Computed values

AlCaOY2 (P4/mmm) / DFT-LDA / calculated band gap: 0.00 eV
AgBaCuGeSn (C2), on the lattice of BaAuAgSnGe / HSE06 hybrid DFT / calculated band gap: 0.00 eV